First-principles data

crystal, space group, functional, computed band gap [eV]
YGaN2, C2/m, PBEsol, 1.49
F4Tl2Zn, "I4/mmm, #139", PBEsol, 3.44